Computed values

MgTiIrZn (F-43m); r²SCAN; enthalpy of formation: -0.50 eV/atom
Ba4CaBi2O2 (P4/mmm, no. 123); r²SCAN; orientationally averaged effective hole mass (harmonic average): 0.144 m_0; maximum zone-centre vibrational frequency of the computational cell: 411.5 cm^-1; alloy formation enthalpy from the P4/mmm parent compounds Ba5Bi2O2 and Ca5Bi2O2: -13.11 meV per atom
SnSiO3 (R-3, no. 148); MS2; calculated band gap: 2.07 eV
Ti4C2SbAs (P-6m2, no. 187); PBEsol; calculated band gap: 0.00 eV
Y2NiZnC (P4/mmm, no. 123); PBEsol; compression modulus: 106 GPa
SnBr2 (C2/m, no. 12), 8 GPa; r²SCAN+rVV10; cell length a: 11.67 Å; b: 4.204 Å; lattice constant c: 9.350 Å; volumetric mass density: 6.051 g/cm3; average nearest-neighbour interatomic distance: 2.811 Å; shortest Sn–X distance (X in the first shell): 2.771 Å; vs lab value: SnBr2 (Pnma) at ambient pressure: density = 4.92 g/cm³
Ga5AlPSb5 (P3m1, no. 156); HISS+SOC (remark: doubtful: so small a gap may close between the k-points); calculated band gap: 0.08 eV
Pd3FeCu2 (P4/mmm, no. 123); PBEsol; near-Fermi-level density of states (DOS, window half-width ≈ 0.2 eV): 0.526 states/eV per atom; spin polarization around the Fermi energy: -58.41 %; maximum atom-resolved spin moment: 3.234 μ_B
LaAuCuGa (R3m), on the lattice of LaNiCuGa; HSE06; calculated band gap: 0.00 eV
Sr2PdAgN (P4/mmm, no. 123); r²SCAN; near-Fermi-level density of states (DOS, window half-width ≈ 0.2 eV): 0.488 states/eV per atom; ab-plane unscreened plasma frequency: 2.387 eV; Drude ħω_p (c-axis component): 4.518 eV; direction-averaged ρλ: 21.96 10⁻¹⁶ Ω m²; ρλ perpendicular to the c-axis: 41.58 10⁻¹⁶ Ω m²; ρ0λ along c: 11.30 10⁻¹⁶ Ω m²
In3AlP3As (Cm, no. 8), at the lattice parameters of In3AlP3Sb; LDA; calculated band gap: 0.31 eV
Sc3ZnIn3Si2 (P-62m, no. 189); r²SCAN; volumetric mass density: 5.640 g/cm3; average nearest-neighbour interatomic distance: 2.745 Å; cell length a: 7.162 Å; lattice constant c: 3.983 Å; average nearest-neighbor distance at the 9-coordinate Zn site: 2.769 Å